{"compound": "In3GaAlAs5", "space_group": "Cm", "system": "neutral As vacancy defect (next to 1 Al and 3 In), 30-atom cell, from the pure elements", "method": "PBE+D3(BJ)", "remark": "doubtful: it includes the strain energy of another functional's geometry", "energy of formation [eV]": 2.20}